Calculated properties

With r2SCAN+SOC, we obtain for the neutral Mg vacancy (V$_\text{Mg}$) in Ag4 Mg1 Y3 [P4/mmm, #123] (32-atom cell) a DOS within ~0.4 eV of E$_F$ of 0.695 states/eV per atom. Calculations on Ca3Sn [P63/mmc] with DFT (PBEsol) yield a DOS within ~0.4 eV of E$_F$ of 0.439 states/eV per atom. With rMS-RPBEl, we obtain for Al1 La14 Sn1 [P4/mmm, #123] a DOS within ~0.4 eV of E$_F$ of 1.319 states/eV per atom. With rev-vdW-DF2, we obtain for Ba2IrBiN [P4/mmm] a DOS within ~0.4 eV of E$_F$ of 0.399 states/eV per atom.